{"compound": "trigonal Ga1 Ge2 Ni6 Sb1", "space_group": "P3m1", "method": "DFT-r2SCAN", "magnetic moment per atom [μ_B/atom]": 0.0}
{"compound": "triclinic Br2 Cl36 F1 H1 K8 Pb1 Sn7 Sr8", "space_group": "P1", "method": "DFT-r2SCAN", "magnetic moment per atom [μ_B/atom]": 0.0}
{"compound": "monoclinic As1 B1 Ge30 Ni26 Pt6", "space_group": "Pm", "method": "DFT-r2SCAN", "magnetic moment per atom [μ_B/atom]": 0.0}
{"compound": "Ni11Fe2O14", "space_group": "P-1", "method": "r²SCAN+U", "magnetic moment per atom [μ_B/atom]": 0.3}